Computed values

LDA gives MgZnHfTiN4 (P2/m) a highest zone-centre vibration of the computed cell of 705.9 cm⁻¹.
HSE06 predicts that K$_{2}$CdBrCl$_{3}$ (Cm) has a highest zone-centre vibration of the computed cell of 234.8 cm⁻¹ and an energy of mixing from K2CdBr4 and K2CdCl4 in the C2/m structure of 3.520 meV/atom.
PBEsol predicts that ordered ScTe$_{0.5}$Se$_{1.5}$ (P1) has a highest zone-centre vibration of the computed cell of 280.4 cm⁻¹ and an energy of mixing from ScSe2 and ScTe2 in the C2/m structure of 14.49 meV/atom.
LDA gives orthorhombic GeS (Pnma) (remark: doubtful: it relaxed to a cell whose proportions differ from the given one's by over 8%) a highest zone-centre vibration of the computed cell of 314.4 cm⁻¹.
r²SCAN gives HgZn2TeSe2 (Imm2) a highest zone-centre vibration of the computed cell of 201.9 cm⁻¹.
rVV10 predicts that ordered HgTeSe$_{1.5}$S$_{0.5}$ (Cm) has a highest zone-centre vibration of the computed cell of 269.7 cm⁻¹.
r²SCAN gives Al$_{2}$Te$_{5}$ (I4/m) a highest zone-centre vibration of the computed cell of 347.9 cm⁻¹.
PBEsol predicts that MgScAlO$_{4}$ (Imma) has a highest zone-centre vibration of the computed cell of 676.9 cm⁻¹ and an energy of mixing from MgAl2O4 and MgSc2O4 in the Fd-3m structure of 48.54 meV/atom.
r²SCAN predicts that HfRuFeSi (Imm2) has a highest zone-centre vibration of the computed cell of 324.3 cm⁻¹.
CHGNet 0.3.0+D3(BJ) (machine-learned potential) gives Na2AuCoO4 (Cm) (-0.75% biaxial strain in the (100) plane) (remark: doubtful: it relaxed to a cell whose proportions differ from the given one's by over 8%) a highest zone-centre vibration of the computed cell of 552.1 cm⁻¹, an energy relative to the unstrained cell of 0.386 meV/atom and a mean in-plane stress, positive in tension of -0.629 GPa.
r²SCAN gives ordered KNa$_{0.5}$Li$_{0.5}$S$_{0.5}$Se$_{0.5}$ (Pmm2) a highest zone-centre vibration of the computed cell of 323.7 cm⁻¹ and an energy of mixing from K2Li2SSe and K2Na2SSe in the P4mm structure of 25.18 meV/atom.
rVV10 gives Ge2AsPSe2 (P-1) a highest zone-centre vibration of the computed cell of 322.3 cm⁻¹ and an energy of mixing from GeAsSe and GePSe in the C2/m structure of 3.948 meV/atom.
PBEsol gives K$_{2}$OsO$_{2}$Br$_{3}$Cl (Fmm2) a highest zone-centre vibration of the computed cell of 919.9 cm⁻¹.
PBEsol predicts that CsI$_{3}$ (R-3m) has a highest zone-centre vibration of the computed cell of 147.9 cm⁻¹.
SevenNet-l3i5+D3(BJ) (machine-learned potential) predicts that HfMo$_{2}$O$_{8}$ (P-3m1) has a highest zone-centre vibration of the computed cell of 979.0 cm⁻¹.
r2SCAN+D3(BJ)-ATM predicts that LaGaOSeS (P21/m) has a highest zone-centre vibration of the computed cell of 686.9 cm⁻¹ and an energy of mixing from LaGaOS2 and LaGaOSe2 in the Pbcm structure of 7.402 meV/atom.